formula  space group  system  functional  remark  result
Ti6IrAu  Pm-3  Mössbauer signal from 193Ir nuclei  r2SCAN meta-GGA  -  Ir quadrupole splitting 0.18 mm/s; Vzz(Ir) 1.06 ×10²¹ V/m²; (Vxx − Vyy)/Vzz at the Ir site 0.85
Ba3MnGe2O8  P-3m1  -  r2SCAN with spin–orbit coupling  -  magnetocrystalline anisotropy K 0.0062 MJ/m³; magneto-crystalline anisotropy energy E_MCA 0.0083 meV per magnetic atom
Rb2PdF6  P63mc  -  r2SCAN meta-GGA  -  one-dimensional r.m.s. amplitude of vibration of rubidium atoms at 0 K 0.052 Å; one-dimensional r.m.s. amplitude of vibration of palladium atoms at 0 K 0.039 Å; one-dimensional r.m.s. amplitude of vibration of fluorine atoms at 0 K 0.071 Å
Ag5AuZn2  Pbam  Mössbauer signal from 197Au nuclei  r2SCAN meta-GGA  -  Au quadrupole splitting -0.88 mm/s; Vzz(Au) -8.13 ×10²¹ V/m²; (Vxx − Vyy)/Vzz at the Au site 0.38
La2Co3  Immm  -  r2SCAN with spin–orbit coupling  -  m_orb(La) for M ∥ c -0.012 Bohr magnetons; orbital moment of La for a-axis magnetisation -0.009 Bohr magnetons
Sr2Cu  Pnma  -  r2SCAN+rVV10  -  ρλ figure of merit along the worst transport axis 63.5 ×10⁻¹⁶ Ω m²
Ag3Sn(100)/ZnSiO3(100)  -  -  r2SCAN+rVV10  -  interfacial dipole 0.26 eV
BaBiSbO6  P-31c  W_Bi, chemical potential limit: equilibrium with host decomposition phases  r2SCAN with HSE06 band edges  -  formation energy in the +1 charge state with the Fermi level at the valence band maximum -0.91 eV
O66.67Zr33.33 glass  -  Fe_Zr, site average  r2SCAN meta-GGA  the same calculation in HSE06 failed its lab check; a learned potential made the glass  ε(0/−1) − Ev 0.97 eV; ε(−1/−2) − Ev 2.83 eV; ε(−2/−3) − Ev 4.11 eV
Cu2MgSiSe2S2  C2  -  r2SCAN meta-GGA  -  rms displacement of Si along the a axis at 298 K 0.086 Å; b-axis RMS displacement of Si at 298 K 0.088 Å; rms displacement of Si along c at 298 K 0.088 Å; rms displacement of Se along the a axis at 298 K 0.102 Å; b-axis RMS displacement of Se at 298 K 0.098 Å; rms displacement of Se along c at 298 K 0.096 Å
CoV3O8  P1  -  r2SCAN+U shifted to the HSE06 gap  -  index of refraction at 26° to the a-axis for a wavelength of 589 nm 2.54; principal refractive index at 589 nm (axis inclined 24° to c) 2.66; n (λ = 589 nm, E at 22° to b) 3.00
Ca3Pt2Ga3  Cmcm  -  r2SCAN meta-GGA  -  Vzz(Pt) 15.1 ×10²¹ V/m²; (Vxx − Vyy)/Vzz at the Pt site 0.12
C6H18O6OsP3S6  C2/c  Mössbauer signal from 189Os nuclei  r2SCAN+rVV10  -  e²qQ for Os -21.27 mm/s; Vzz(Os) -29.9 ×10²¹ V/m²; (Vxx − Vyy)/Vzz at the Os site 0.07
Ba2LaRhO6  Fm-3m  -  r2SCAN meta-GGA  -  spin-wave stiffness 445 meV Å²; magnetic exchange stiffness (Aex) 2.3 pJ/m
β-InSe  -  mobile electrons  r2SCAN with spin–orbit coupling  -  Seebeck coefficient (1e+20 cm⁻³ doping, 300 K) -23 μV/K
Ba2SrIn  P4/mmm  -  r2SCAN meta-GGA  -  ħω_p 2.38 eV; root mean square (RMS) electron velocity on the Fermi surface 3.99 ×10⁵ m/s; bulk resistivity × electron mean free path 38.4 ×10⁻¹⁶ Ω m²; smallest principal plasma frequency 1.45 eV; maximum Drude plasma frequency 2.72 eV; resistivity × MFP along the best axis 29.4 ×10⁻¹⁶ Ω m²
Bi2O3-Ta2O5-WO3 glass (molar ratio 57.5:19.5:23)  -  -  r2SCAN meta-GGA  a learned potential made the glass  εs 28.854
scheelite-type KTcO4  -  T = 300 K  r2SCAN meta-GGA  -  50% thermal conductivity accumulation frequency at 100 nm grain size 50 cm-1; 90% thermal conductivity accumulation frequency at 100 nm grain size 903 cm-1
In0.1875Al0.8125As0.6875Sb0.3125–InSb0.3125As0.6875 heterointerface, (001) orientation, at the in-plane lattice constant of GaSb  -  -  HSE06 with spin–orbit coupling  -  calculated band gap of InSb0.3125As0.6875 0.097 eV
Ca6Ga2Ge  Immm  -  r2SCAN meta-GGA  -  magnetic moment 0.00 μB/atom
Ni9IrGa2  P4/mmm  -  r2SCAN meta-GGA  -  Vzz(Ir) -2.00 ×10²¹ V/m²; (Vxx − Vyy)/Vzz at the Ir site 0.00; magnitude of CQ(Ir) 39.5 MHz; maximum iridium nuclear quadrupole resonance (NQR) frequency 19.7 MHz
CaAuIn  Pnma  Mössbauer signal from 197Au nuclei  r2SCAN meta-GGA  -  Au quadrupole splitting 2.36 mm/s; Vzz(Au) 22.2 ×10²¹ V/m²; (Vxx − Vyy)/Vzz at the Au site 0.13
Ba2HfTiO6  P4mm  Al on Ti's site, in the growth that favours it most  r2SCAN with HSE06 band edges  -  formation energy in the 0 charge state with the Fermi level at the valence band maximum 1.47 eV
Co3Pt7  C2/m  -  r2SCAN meta-GGA  -  Fermi-level spin polarization -20 %